crystal  system  method  remark  result
amorphous SiO2 slab bearing 4.1 OH per square nanometer of surface  band of the C-C stretch of CH2 bonded to C and Si (mixed with the C-C stretch of CH3 bonded to C; rock of CH3 bonded to C; one mode per cell) at the reacting site after the step O-H* + Si(nPr)(OMe)3 → O-Si(nPr)(OMe)2* + MeOH, slab model with a cell area of 1.5 nm²  rev-vdW-DF2  one small patch, and a learned potential made the glass; the product may have lower forms  d_avg of the bonds involved in the stretching mode 1.540 Å
amorphous InGaZnO4 with 6.9 OH per nm²  band of the O-H stretch of OH bonded to Ga (one mode per cell) at the reacting site after the step O-SiH3* + H2O → O-SiH2(OH)* + H2 (earlier: SiH3(NiPr2) binds at O-H and loses NiPr2 as HNiPr2), 1.2 nm² cell  r²SCAN+rVV10  one small patch, and a learned potential made the glass; the product may have lower forms  d_avg of the bonds involved in the stretching mode 0.963 Å; bond-parallel Cartesian force constant k∥ between the two bonded atoms 49.8 eV/Å²
hydroxylated monoclinic HfO2(-111), with 2.3 terminal OH and 2.3 bridging OH per nm²  band of the Si-N stretch of N bonded to two C, Hf and Si (mixed with the symmetric Si-C stretch of CH3 bonded to Si; one mode per cell) at the reacting site after the step O-H* + SiMe2(NMe2)2 → O-SiMe2(NMe2)* + HNMe2, 1.3 nm² cell  rev-vdW-DF2  the product may have lower forms  d_avg of the bonds involved in the stretching mode 1.833 Å
pristine Si(001)(2×1)  band of the Si-Ge stretch of GeH3 bonded to Si (mixed with the motion of the slab's own bonds; one mode per cell) at the reacting site after the step GeH4(g) → GeH3* + H* (at the two atoms of one dimer (bare Si and bare Si)), slab model with a cell area of 2.4 nm²  r²SCAN+rVV10  the product may have lower forms  d_avg of the bonds involved in the stretching mode 2.385 Å; bond-parallel Cartesian force constant k∥ between the two bonded atoms 8.3 eV/Å²; relative contribution of the named vibration to the band 50 %